Calculated properties

Compound	Symmetry	Functional	Remark	Energy of mixing from TlAsTe2 and TlSbTe2 in the R-3m structure [meV/atom]
As$_2$SbTe$_6$Tl$_3$	C2/m	LDA	doubtful: it includes the strain energy of another functional's geometry	4.855